Na substituting for Mg in MgVO2 in I41/amd (1 in 8) was studied in BLYP (remark: doubtful), where its total spin moment m_s of the cell equals 0.221 Bohr magnetons and its max. atomic spin moment m_s equals 2.278 Bohr magnetons.

Within LDA, Y_Ba in BaLiAs in P-6m2 (1 in 8) (remark: doubtful) is found to have a total spin moment m_s of the cell of 0.172 Bohr magnetons and a max. atomic spin moment m_s of 0.023 Bohr magnetons.

Neutral Mg_In (site 2 of 2) in SnIn2MgO6 in R3 (40-atom cell) was studied in PBEsol (remark: doubtful: the moment doesn't fit the electron count, so bands are partly filled on this k-mesh), where its total spin moment m_s of the cell equals 0.758 Bohr magnetons and its max. atomic spin moment m_s equals 0.056 Bohr magnetons.

Mg_Mn (site 1 of 2) in Mn2InBiO6 in R3 (1 in 8) was studied in PBEsol, where its total spin moment m_s of the cell equals 27 Bohr magnetons and its max. atomic spin moment m_s equals 3.493 Bohr magnetons.

C_N in Ni2PdFeN in P4/mmm (1 in 6) was studied in HISS, where its total spin moment m_s of the cell equals 27.98 Bohr magnetons and its max. atomic spin moment m_s equals 3.498 Bohr magnetons.

Within r2SCAN+rVV10, Ta substituting for Ti in Sn2TiO4 in P42/mbc (1 in 4) (remark: doubtful) is found to have a total spin moment m_s of the cell of 0.500 Bohr magnetons and a max. atomic spin moment m_s of 0.471 Bohr magnetons.

Fe_Si in Ag2BeSiTe4 in I-4 (1 in 4) was studied in PBEsol, where its total spin moment m_s of the cell equals 4 Bohr magnetons and its max. atomic spin moment m_s equals 3.068 Bohr magnetons.

S_F in OsRb2F2Br4 in C2/m (1 in 8) was studied in r²SCAN, where its total spin moment m_s of the cell equals 7 Bohr magnetons and its max. atomic spin moment m_s equals 1.143 Bohr magnetons.

Within r²SCAN, Mn substituting for Co (site 1 of 2) in YCo3O6 in C2/m (1 in 9) is found to have a total spin moment m_s of the cell of 4 Bohr magnetons and a max. atomic spin moment m_s of 3.435 Bohr magnetons.

Ta_Pd in L12 Pd3Fe (1 in 24) was studied in r²SCAN (remark: doubtful), where its total spin moment m_s of the cell equals 32.06 Bohr magnetons.

Lu_Nb in fergusonite yttrium orthoniobate (1 in 4) was studied in vdW-DF2, where its total spin moment m_s of the cell equals 2 Bohr magnetons and its max. atomic spin moment m_s equals 0.430 Bohr magnetons.

Within AM05, neutral Pb_Te in ordered PbSe0.5Te0.5 in Pmmn (32-atom cell) (remark: doubtful) is found to have a total spin moment m_s of the cell of 0.250 Bohr magnetons and a max. atomic spin moment m_s of 0.045 Bohr magnetons.

Within r2SCANh, Bi_W (site 1 of 3) in ordered WSe0.5Te1.5 in P-6m2 (1 in 12) (remark: doubtful: a missing or small moment may come from starting with too little spin, or none) is found to have a total spin moment m_s of the cell of 0.000 Bohr magnetons and a max. atomic spin moment m_s of 0.000 Bohr magnetons.

Within r²SCAN, Cu substituting for Co in FrCoF3 in P63/mmc (1 in 6) is found to have a total spin moment m_s of the cell of 16 Bohr magnetons.

In_Ca in calcia (1 in 27) was studied in r²SCAN, where its total spin moment m_s of the cell equals 1 Bohr magnetons and its max. atomic spin moment m_s equals 0.275 Bohr magnetons.

Within PBEsol, neutral V_Cd in Cd4OF6 in P4_2/nmc (44-atom cell) is found to have a total spin moment m_s of the cell of 2 Bohr magnetons and a max. atomic spin moment m_s of 0.757 Bohr magnetons.